DFT results

MgNi₂B₂ in I4/mmm, no. 139 / r2SCAN / elastic constant (C11) 274 GPa / elastic constant (C12) 165 GPa / elastic constant (C13) 133 GPa / elastic constant (C33) 338 GPa / elastic constant (C44) 101 GPa / elastic constant (C66) 138 GPa